When the AlRuZr(100) surface (Cmcm) (6.1 Å thick) is calculated with r²SCAN, the work function is 4.1 eV.

We ran r²SCAN on Hg2ZnTe3 (Cmc21) and found that its mean interatomic distance between mercury and its 4 nearest neighbouring atoms is 2.846 Å.

When a neutral Zn vacancy (site 1 of 4) in Mg3CdZn4O8 (P3m1) (48-atom cell) is calculated with r2SCAN+D3(BJ) (remark: doubtful: the moment doesn't fit the electron count, so bands are partly filled on this k-mesh), the net magnetic moment of the simulation cell (spin only) is 1.837 μ_B and the maximum site-projected spin moment is 0.349 μ_B.

We ran GGA-PBEsol on Sc3Au2AlZn3 (Cm) and found that its formation enthalpy is -0.6 eV/atom.

When N(O) (site 2 of 2) in VMg5O6 (C2/m) (1 of 18 replaced) is calculated with HSE, the calculated maximum gap around the Fermi energy is 2.073 eV, the calculated ε(lowest unoccupied) − ε(highest occupied) is 2.073 eV, the net magnetic moment of the simulation cell (spin only) is 8 μ_B and the maximum site-projected spin moment is 2.383 μ_B.

When Ru(Cu)^× (site 1 of 3) in Al8Cu3Ru (C222) (vs. pure elements, 36 atoms/cell) is calculated with SevenNet-0 (machine-learned potential) (remark: doubtful: it relaxed to a cell whose proportions differ from the given one's by over 8%), the energy of formation is -1.4 eV.

When InAu5Mn (P4/mmm) is calculated with TASK, the density of states within about 0.4 eV of the Fermi energy is 0.309 states/eV per atom, the spin polarisation in the vicinity of the Fermi level is -13.55 % and the maximum site-projected spin moment is 4.434 μ_B.

When PtNbSi (Pnma) is calculated with HSE, the density of states within about 0.4 eV of the Fermi energy is 0.411 states/eV per atom.

We ran r²SCAN on W5NbTa4 (Cmmm) and found that its formation enthalpy is -0.1 eV/atom.

We ran GGA-PBEsol on the Al5Ti(010) surface (C2/m) (12.8 Å thick) and found that its density of states within about 0.2 eV of the Fermi energy is 0.585 states/eV per atom.

When CdCu2GeSSe3 (Cm) is calculated with r2SCAN+D3(BJ), the hole conductivity effective mass (directional harmonic mean) is 0.228 mₑ.

We ran GGA-PBEsol on Sc(In)^× in InSc (P4/mmm) (32-site supercell) and found that its density of states within about 0.4 eV of the Fermi energy is 0.947 states/eV per atom.

When Mn(i)^× in MnCdNa2Cl6 (R3) (30-site supercell) is calculated with HSEsol, the calculated maximum gap around the Fermi energy is 1.574 eV, the calculated ε(lowest unoccupied) − ε(highest occupied) is 1.574 eV, the net magnetic moment of the simulation cell (spin only) is 20 μ_B and the maximum site-projected spin moment is 4.567 μ_B.

When Ti(Al)^× (next to 3 Al, 2 Mo and 7 Ti) in Al3MoTi4 (Cm) (vs. pure elements, 32 atoms/cell) is calculated with HSE (remark: doubtful: it includes the strain energy of another functional's geometry), the energy of formation is 0.7 eV.

When the GaFe3Ta2(10-10) surface (P63/mmc) (4.2 Å thick) is calculated with HSE, the magnetic moment per atom is 1.5 μB/atom.

We ran HSE on the Zr6N2O(001) surface (Pnnm) (14.6 Å thick) and found that its density of states within about 0.2 eV of the Fermi energy is 0.430 states/eV per atom.

When Pt(Lu) in fergusonite NbLuO4 (1 of 4 replaced) is calculated with HSE, the substitutional energy is 11.1 eV.

When FeCs2F4 (I4/mmm) is calculated with PET-OMat-S+D3(BJ) (machine-learned potential), the volume is 20 Å³/atom.

When α-MoO3 is calculated with HSEsol, the calculated maximum gap around the Fermi energy is 3.239 eV and the calculated ε(lowest unoccupied) − ε(highest occupied) is 3.239 eV. When it is measured, the band gap is 2.9 eV.

When C(B) in Rh9La3B2Ge (P-3m1) (16.7% C doping) is calculated with GGA-PBEsol, the density of states within about 0.4 eV of the Fermi energy is 0.536 states/eV per atom.

We ran r²SCAN on Vac(Hf)^× (14-fold site) in Zn3CuHf4 (P4/mmm) (32-site supercell) and found that its density of states within about 0.4 eV of the Fermi energy is 0.684 states/eV per atom.

We ran GGA-PBEsol on WTaN (P4/nmm) and found that its volume is 12 Å³/atom.

We ran r²SCAN on the Ag2BaSb2(110) surface (P4/nmm) (7.2 Å thick) and found that its density of states within about 0.2 eV of the Fermi energy is 0.553 states/eV per atom.

We ran GGA-PBEsol on a (11-20) thin film of NiCaSi2 (approximately 8 Å thick, indexed in the unit cell of the ordered structure) and found that its density of states within about 0.2 eV of the Fermi energy is 0.421 states/eV per atom.